DFT results

K2SnI6 in Fm-3m by PET-MAD-S 1.6 (machine-learned potential) => longitudinal sound velocity v_l (polycrystalline) 2.096 km/s, polycrystalline transverse sound velocity 1.077 km/s, Θ_D (elastic) 102.9 K
Ti4Rh4Bi3As in P-43m by PET-OMAD-S (machine-learned potential) => longitudinal sound velocity v_l (polycrystalline) 4.601 km/s, polycrystalline transverse sound velocity 2.269 km/s, Θ_D (elastic) 284.7 K
Ba2CdSeO6 in Fm-3m by SevenNet-0 (machine-learned potential) => longitudinal sound velocity v_l (polycrystalline) 5.163 km/s, polycrystalline transverse sound velocity 2.708 km/s, Θ_D (elastic) 371.8 K
rock-salt InP in Fm-3m, at 1 GPa by MACE-MPA-0 (machine-learned potential) => longitudinal sound velocity v_l (polycrystalline) 4.873 km/s, polycrystalline transverse sound velocity 2.557 km/s, Θ_D (elastic) 309.3 K [lab value: InP (F-43m) at ambient pressure: longitudinal speed of sound 5.13 km/s, Debye temperature 321 K; InP (zincblende, F-43m) at ambient pressure: transverse speed of sound 3.1 km/s (300 K)]
BaSrFeSbO6 in F-43m by SevenNet-0 (machine-learned potential) => longitudinal sound velocity v_l (polycrystalline) 6.377 km/s, polycrystalline transverse sound velocity 3.651 km/s, Θ_D (elastic) 508.7 K
Ti3SnC in Pm-3m by SevenNet-l3i5 (machine-learned potential) => longitudinal sound velocity v_l (polycrystalline) 6.451 km/s, polycrystalline transverse sound velocity 3.219 km/s, Θ_D (elastic) 431.5 K
CaB6 in Pm-3m by DFT (LDA) => longitudinal sound velocity v_l (polycrystalline) 10.45 km/s, polycrystalline transverse sound velocity 5.864 km/s, Θ_D (elastic) 908.9 K [lab value: Debye temperature 1085 K]
La3PbB in Pm-3m by PET-OMat-S (machine-learned potential) => longitudinal sound velocity v_l (polycrystalline) 3.474 km/s, polycrystalline transverse sound velocity 1.999 km/s, Θ_D (elastic) 211.2 K